First-principles data

Ca4Au5Ge3 (#8) by r2SCAN -> ΔEf -0.78 eV/atom
ordered TiIn0.2Al0.8 (#123) by r2SCAN -> compression modulus 118 GPa